First-principles data

Task: estimate the B2GP-PLYP-D3(BJ)//ωB97X-D3(BJ) result for the gas-phase dissociative electron attachment e⁻ + AsMe2Ph → AsMe2⁻ + Ph (remark: not checked against measurements).
Answer: reaction threshold energy from thermochemistry at 0 K 2.67 eV

Q: What does CCSD(T)//ωB97X-D3(BJ) give for the reaction SbH₂I(g) + e⁻ → SbH₂⁻(g) + I(g) (remark: not checked against measurements)?
A: The reaction threshold energy from thermochemistry at 0 K is 0.70 eV.

Q: What does B2GP-PLYP-D3(BJ)//ωB97X-D3(BJ) give for Cl⁺ fragment ion production via e⁻ + SnCl₂Br → SnClBr + Cl⁺ + 2e⁻ in the gas phase (remark: not checked against measurements)?
A: The reaction threshold energy from thermochemistry at 0 K is 14.68 eV.

Q: What does PBE0-D3(BJ)//ωB97X-D3(BJ) give for the polar dissociation of an isolated NbO(NH₂) molecule to Nb(NH₂)⁺ and O⁻ by electron impact (remark: not checked against measurements)?
A: The reaction threshold energy from thermochemistry at 0 K is 12.31 eV.